{"formula": "Sn4SeTe3", "sg": "Cmmm, No. 65", "case": "neutral selenium-on-tellurium antisite (Se_Te) (site 2 of 2), 32-atom cell, μ_i = μ_i(pure element)", "xc": "r2SCAN+SOC", "formation energy [eV]": -0.32}
{"formula": "ZrCu7Al5", "sg": "Cm, No. 8", "case": "cadmium atom occupying an aluminum lattice site (Cd_Al) (next to 5 Al, 8 Cu and 1 Zr), substitution level 1/10", "xc": "r2SCAN", "D(E) averaged from about 0.4 eV below to about 0.4 eV above E_F [states/eV per atom]": 0.290}
{"formula": "CdGa2SnO6", "sg": "C2/c, No. 15", "xc": "HSE06", "calculated largest energy gap near the Fermi level [eV]": 3.306, "calculated gap between the highest occupied and lowest unoccupied levels [eV]": 3.306}
{"formula": "Ba4GaO", "sg": "Pmn21", "case": "(100) surface, 10.6 Å film", "xc": "r2SCAN", "electron work function [eV]": 1.88}
{"formula": "MgNbPd6", "sg": "P4/mmm", "case": "Sc substituting for Nb, 1 in 4", "xc": "PBEsol", "D(E) averaged from about 0.4 eV below to about 0.4 eV above E_F [states/eV per atom]": 0.651}
{"formula": "ZrCu2Ga", "sg": "P63/mmc, No. 194", "xc": "PET-OMat-S (machine-learned potential)", "bulk modulus B_0 [GPa]": 122}
{"formula": "Cd5Hg3Se4Te4", "sg": "Pm", "case": "Zn substituting for Hg (site 1 of 3), 1 in 6", "xc": "PBEsol", "substitution energy E_sub [eV]": -0.62}
{"formula": "Np", "sg": "P4/nmm", "xc": "HSE06", "remark": "doubtful", "average Fermi velocity [10⁵ m/s]": 3.496}
{"formula": "Cd5HgTe6", "sg": "P1, No. 1", "xc": "TASK", "calculated largest energy gap near the Fermi level [eV]": 1.279, "calculated gap between the highest occupied and lowest unoccupied levels [eV]": 1.279}
{"formula": "CaCu2O3", "sg": "Pmmn, No. 59", "xc": "HSEsol", "D(E) averaged from about 0.4 eV below to about 0.4 eV above E_F [states/eV per atom]": 0.173}
{"formula": "A15 V3Ge", "sg": "Pm-3n", "case": "Cr substituting for V, 1 in 24", "xc": "PBEsol", "D(E) averaged from about 0.4 eV below to about 0.4 eV above E_F [states/eV per atom]": 1.240}
{"formula": "Rb2LiAs", "sg": "Cmcm, No. 63", "case": "manganese atom occupying a lithium lattice site (Mn_Li), substitution level 1/8", "xc": "r2SCAN", "substitution energy E_sub [eV]": 0.87}
{"formula": "BaAg2BiAs", "sg": "P4/nmm, No. 129", "case": "(100) face, 9.4-Å-thick slab", "xc": "TM", "electron work function [eV]": 3.67}
{"formula": "LaPd5Al2", "sg": "I4/mmm, No. 139", "case": "(100) face, 4.2-Å-thick slab", "xc": "PET-MAD-S 1.6 (machine-learned potential)", "specific surface energy [J/m^2]": 1.41}
{"formula": "ZrRhPdNi", "sg": "Pmmm", "case": "Zn substituting for Rh, 1 in 8", "xc": "r2SCAN", "D(E) averaged from about 0.4 eV below to about 0.4 eV above E_F [states/eV per atom]": 0.585, "electron spin polarization in an energy window around E_F [%]": -11.67, "largest local magnetic moment (spin contribution) [μ_B]": 0.116}
{"formula": "Ag2Cu7", "sg": "Immm, No. 71", "xc": "r2SCAN", "ΔE_f [eV per atom]": 0.06}